At the HSE06-D3(BJ)//r²SCAN+rVV10 level, the etch step (*Si)SiCl3 + HCl(g) → *SiH + SiCl4(g) (HCl breaking the last Si-Si back bond; once the site has reacted with 2 HCl) on slab of Si(110) whose top-layer atoms are each capped with one H (1.25 nm² supercell) (remark: its k-points omit Γ, so the gap may be too wide) shows a calculated gap of the thin slab with its surface states (before the step) of 2.11 eV, a highest occupied level of the slab (before the step, relative to vacuum) of -6.04 eV and a lowest unoccupied level of the slab (before the step, relative to vacuum) of -3.93 eV.